DFT results

amorphous-phase La₂O₃, reaction La-O + NH3 → La-NH2 + H-O of one molecule with one La-O bond, at one 2.55 Å bond picked for a low transition state, with the attacked La bonded to 6 O, and the leaving O to 4 La at angles of 89°, 94° and 122° to the bond, before the molecule comes by r2SCAN+rVV10 (remark: a learned potential made the glass) => net atomic charge on the attacked La (Bader) 2.07 e, Bader charge on the leaving O atom -1.41 e